a single F atom adsorbed on a suspended 2H-WS2 monolayer was studied in r²SCAN+rVV10 (remark: not checked against measurements), where its binding energy of the free neutral atom to the sheet (positive if bound) equals 1.32 eV.

Within rev-vdW-DF2, a single Os atom adsorbed on a suspended 2H-MoTe2 monolayer (remark: the same atoms are lower as another defect; not checked against measurements) is found to have a binding energy of the free neutral atom to the sheet (positive if bound) of 3.05 eV.